Simulation summary

Within rev-vdW-DF2, SiI$_3$OCH(CH$_3$)$_2$ adsorbed on the Si-terminated C54 TiSi$_2$(111) surface is found to have a nearest surface Ti distance from adsorbate I of 3.18 Å, a C-C bond length of the adsorbed species of 1.52 Å, an intra-adsorbate C–O bond length of 1.47 Å, an intra-adsorbate O–Si bond length of 1.62 Å and a longest Si-I bond length in the adsorbate of 2.56 Å. Within rev-vdW-DF2, SiCl3I adsorbed on Si-terminated TiSi(210) (axes b < c < a) is found to have a nearest surface Ti distance from adsorbate I of 2.89 Å, a longest Cl-Si bond length in the adsorbate of 2.05 Å and an intra-adsorbate Si–I bond length of 2.52 Å. CH3I adsorbed on Si/Ti-terminated Ti5Si3(0001) was studied in rev-vdW-DF2 (remark: the program warned about an electronic state; some starts fell apart, so it may be short-lived), where its nearest surface Ti distance from adsorbate I equals 2.83 Å, its intra-adsorbate C–H bond length equals 1.09 Å and its intra-adsorbate C–I bond length equals 2.30 Å. Within r2SCAN+rVV10, TiI4 adsorbed on the clean TiN(100) surface (non-dissociative adsorption, θ = 0.86 nm⁻²) is found to have a minimum I-Ti distance between adsorbate I and surface Ti of 2.89 Å, a minimum Ti-N distance between adsorbate Ti and surface N of 1.99 Å and a largest change in I–Ti bond distance upon adsorption of 0.251 Å.